formula; symmetry; case; functional; remark; result
AlSiTe; R-3m; bands: hse06, direction: fastest, kelvin: 300, field: 20, length: 50, mass: 0.24; ensemble Monte Carlo (on r²SCAN's valleys corrected by HSE06, with an input set by hand); with an input chosen by hand, still rising where the simulation ends; peak electron drift velocity 1.08 10⁷ cm/s
Sr2HfS4; Pbam, #55; -; ensemble Monte Carlo (on r²SCAN's valleys corrected by HSE06); still rising where the simulation ends; peak electron drift velocity 1.03 10⁷ cm/s
BaHfN2; P4/nmm, #129; bands: hse06, direction: fastest, kelvin: 300, field: 100, length: 50, screening: 0.0295; ensemble Monte Carlo (on r²SCAN's valleys corrected by HSE06, with an input set by hand); with an input chosen by hand; "peak electron drift velocity 1.80 10⁷ cm/s; electric field to reach 90% of the maximum electron drift velocity 75 kV/cm; field E_peak of maximum electron drift velocity 130 kV/cm; (v_peak − vd(2E_peak))/v_peak for electrons 20 %; electron vd (100 kV/cm) 1.76 10⁷ cm/s; mean electron energy ⟨E⟩ (F = 100 kV/cm) 0.133 eV"
ordered Mg0.8Zn0.2O; C2/m, #12; bands: hse06, direction: fastest, kelvin: 300, field: 143, length: 50, mass: 0.22, alpha: 0.5, screening: 0.1548, deformation: 0.5; ensemble Monte Carlo (on r²SCAN's valleys corrected by HSE06, with an input set by hand); with an input chosen by hand; "peak electron drift velocity 2.99 10⁷ cm/s; electric field to reach 90% of the maximum electron drift velocity 300 kV/cm; electron vd (143 kV/cm) 1.95 10⁷ cm/s; mean electron energy ⟨E⟩ (F = 143 kV/cm) 0.081 eV; mean electron velocity over the first 50 nm of travel (E = 143 kV/cm) 1.84 10⁷ cm/s; electron drift mobility in the field direction from Monte Carlo simulation 630 cm2/V·s"
Cu2BeSnS4; I-4, #82; bands: hse06, direction: fastest, kelvin: 300, field: 100, length: 50, height: 0.65; ensemble Monte Carlo (on r²SCAN's valleys corrected by HSE06, with an input set by hand); with an input chosen by hand; "peak electron drift velocity 1.41 10⁷ cm/s; electric field to reach 90% of the maximum electron drift velocity 35 kV/cm; (v_peak − vd(2E_peak))/v_peak for electrons 17 %; electron vd (100 kV/cm) 1.23 10⁷ cm/s; mean electron energy ⟨E⟩ (F = 100 kV/cm) 0.372 eV; mean electron velocity over the first 50 nm of travel (E = 100 kV/cm) 1.86 10⁷ cm/s"
Ruddlesden-Popper Ba2SnO4; I4/mmm, #139; bands: hse06, direction: fastest, kelvin: 300, field: 300, length: 50, deformation: 0.5; ensemble Monte Carlo (on r²SCAN's valleys corrected by HSE06, with an input set by hand); with an input chosen by hand; "peak electron drift velocity 1.80 10⁷ cm/s; electric field to reach 90% of the maximum electron drift velocity 410 kV/cm; electron vd (300 kV/cm) 1.32 10⁷ cm/s; mean electron energy ⟨E⟩ (F = 300 kV/cm) 0.093 eV; mean electron velocity over the first 50 nm of travel (E = 300 kV/cm) 1.27 10⁷ cm/s; electron drift mobility in the field direction from Monte Carlo simulation 87 cm2/V·s"
K2SiP2; Ibam, #72; -; ensemble Monte Carlo (on r²SCAN's valleys corrected by HSE06); with couplings borrowed from higher states; "peak electron drift velocity 0.87 10⁷ cm/s; electric field to reach 90% of the maximum electron drift velocity 290 kV/cm; electron drift mobility in the field direction from Monte Carlo simulation 43 cm2/V·s; mean electron energy ⟨E⟩ (F = 100 kV/cm) 0.049 eV; mean electron velocity over the first 50 nm of travel (E = 100 kV/cm) 0.38 10⁷ cm/s; electron vd (100 kV/cm) 0.39 10⁷ cm/s"
HgBeTe2; I-42d; bands: hse06, direction: fastest, kelvin: 300, field: 100, length: 50, height: 0.078; ensemble Monte Carlo (on r²SCAN's valleys corrected by HSE06, with an input set by hand); with an input chosen by hand; "peak electron drift velocity 0.76 10⁷ cm/s; electric field to reach 90% of the maximum electron drift velocity 66 kV/cm; (v_peak − vd(2E_peak))/v_peak for electrons 8 %; electron vd (100 kV/cm) 0.75 10⁷ cm/s; mean electron energy ⟨E⟩ (F = 100 kV/cm) 0.221 eV; mean electron velocity over the first 50 nm of travel (E = 100 kV/cm) 0.93 10⁷ cm/s"
stannite Cu2ZnGeS4; -; bands: hse06, direction: fastest, kelvin: 300, field: 100, length: 50, height: 0.67; ensemble Monte Carlo (on r²SCAN's valleys corrected by HSE06, with an input set by hand); with an input chosen by hand; "peak electron drift velocity 1.46 10⁷ cm/s; electric field to reach 90% of the maximum electron drift velocity 28 kV/cm; (v_peak − vd(2E_peak))/v_peak for electrons 20 %; electron vd (100 kV/cm) 1.08 10⁷ cm/s; mean electron energy ⟨E⟩ (F = 100 kV/cm) 0.506 eV; mean electron velocity over the first 50 nm of travel (E = 100 kV/cm) 2.24 10⁷ cm/s"
ZnBeSi2N4; Pc, #7; bands: hse06, direction: fastest, kelvin: 300, field: 100, length: 50; ensemble Monte Carlo (on r²SCAN's valleys corrected by HSE06); -; "peak electron drift velocity 1.89 10⁷ cm/s; electric field to reach 90% of the maximum electron drift velocity 210 kV/cm; (v_peak − vd(2E_peak))/v_peak for electrons 19 %; electron vd (100 kV/cm) 1.41 10⁷ cm/s; mean electron energy ⟨E⟩ (F = 100 kV/cm) 0.071 eV; mean electron velocity over the first 50 nm of travel (E = 100 kV/cm) 1.32 10⁷ cm/s"
K3Ag3As2; R-3m, #166; bands: hse06, direction: fastest, kelvin: 300, field: 100, length: 50, screening: 0; ensemble Monte Carlo (on r²SCAN's valleys corrected by HSE06, with an input set by hand); with an input chosen by hand; "peak electron drift velocity 0.35 10⁷ cm/s; electric field to reach 90% of the maximum electron drift velocity 1.5 kV/cm; (v_peak − vd(2E_peak))/v_peak for electrons 7 %; electron vd (100 kV/cm) 0.22 10⁷ cm/s; mean electron energy ⟨E⟩ (F = 100 kV/cm) 0.698 eV; mean electron velocity over the first 50 nm of travel (E = 100 kV/cm) 1.41 10⁷ cm/s"
Cu2ZnSiSe3S; P1, #1; bands: hse06, direction: fastest, kelvin: 300, field: 20, length: 50, mass: 0.18, screening: 0.038; ensemble Monte Carlo (on r²SCAN's valleys corrected by HSE06, with an input set by hand); with an input chosen by hand; "peak electron drift velocity 1.36 10⁷ cm/s; electric field to reach 90% of the maximum electron drift velocity 29 kV/cm; field E_peak of maximum electron drift velocity 41 kV/cm; (v_peak − vd(2E_peak))/v_peak for electrons 22 %; electron vd (20 kV/cm) 0.99 10⁷ cm/s; mean electron energy ⟨E⟩ (F = 20 kV/cm) 0.063 eV"
NaGaS2; I-42d, #122; -; ensemble Monte Carlo (on r²SCAN's valleys corrected by HSE06); -; "peak electron drift velocity 1.45 10⁷ cm/s; electric field to reach 90% of the maximum electron drift velocity 120 kV/cm; electron drift mobility in the field direction from Monte Carlo simulation 170 cm2/V·s; mean electron energy ⟨E⟩ (F = 100 kV/cm) 0.089 eV; mean electron velocity over the first 50 nm of travel (E = 100 kV/cm) 1.08 10⁷ cm/s; electron vd (100 kV/cm) 1.15 10⁷ cm/s"
Ag2CdGeS4; I-4, #82; bands: hse06, direction: fastest, kelvin: 300, field: 100, length: 50, height: 0.67; ensemble Monte Carlo (on r²SCAN's valleys corrected by HSE06, with an input set by hand); with an input chosen by hand; "peak electron drift velocity 1.64 10⁷ cm/s; electric field to reach 90% of the maximum electron drift velocity 34 kV/cm; field E_peak of maximum electron drift velocity 47 kV/cm; (v_peak − vd(2E_peak))/v_peak for electrons 29 %; electron vd (100 kV/cm) 1.11 10⁷ cm/s; mean electron energy ⟨E⟩ (F = 100 kV/cm) 0.514 eV"
wurtz-kesterite Ag2ZnSiS4; -; bands: hse06, direction: fastest, kelvin: 300, field: 100, length: 50, mass: 0.25; ensemble Monte Carlo (on r²SCAN's valleys corrected by HSE06, with an input set by hand); with an input chosen by hand; "peak electron drift velocity 1.51 10⁷ cm/s; electric field to reach 90% of the maximum electron drift velocity 72 kV/cm; field E_peak of maximum electron drift velocity 96 kV/cm; (v_peak − vd(2E_peak))/v_peak for electrons 33 %; electron vd (100 kV/cm) 1.51 10⁷ cm/s; mean electron energy ⟨E⟩ (F = 100 kV/cm) 0.338 eV"
sulvanite-type Cu3TaS4; P-43m, #215; -; ensemble Monte Carlo (on r²SCAN's valleys corrected by HSE06); -; "peak electron drift velocity 0.39 10⁷ cm/s; electric field to reach 90% of the maximum electron drift velocity 180 kV/cm; electron drift mobility in the field direction from Monte Carlo simulation 44 cm2/V·s; mean electron energy ⟨E⟩ (F = 100 kV/cm) 0.058 eV; mean electron velocity over the first 50 nm of travel (E = 100 kV/cm) 0.27 10⁷ cm/s; electron vd (100 kV/cm) 0.28 10⁷ cm/s"
Ba3ZnO4; P21/m, #11; bands: hse06, direction: fastest, kelvin: 300, field: 20, length: 50; ensemble Monte Carlo (on r²SCAN's valleys corrected by HSE06); -; "peak electron drift velocity 1.47 10⁷ cm/s; electric field to reach 90% of the maximum electron drift velocity 360 kV/cm; field E_peak of maximum electron drift velocity 530 kV/cm; (v_peak − vd(2E_peak))/v_peak for electrons 29 %; electron vd (20 kV/cm) 0.163 10⁷ cm/s; mean electron energy ⟨E⟩ (F = 20 kV/cm) 0.043 eV"
wurtz-stannite Cu2CdSiS4; -; bands: hse06, direction: fastest, kelvin: 300, field: 100, length: 50, alpha: 1.29; ensemble Monte Carlo (on r²SCAN's valleys corrected by HSE06, with an input set by hand); with an input chosen by hand; "peak electron drift velocity 1.53 10⁷ cm/s; electric field to reach 90% of the maximum electron drift velocity 43 kV/cm; field E_peak of maximum electron drift velocity 61 kV/cm; (v_peak − vd(2E_peak))/v_peak for electrons 24 %; electron vd (100 kV/cm) 1.29 10⁷ cm/s; mean electron energy ⟨E⟩ (F = 100 kV/cm) 0.444 eV"